{"formula": "Sc0.875Lu0.125VO4", "sg": "I41/amd", "case": "random-alloy phase", "xc": "HSE06", "calculated energy gap [eV]": 4.19}